Simulation summary

According to r²SCAN, Zn_Ga in cubic GaAs (charge state -1) has a Zn displacement from the ideal lattice site of 0.00 Å.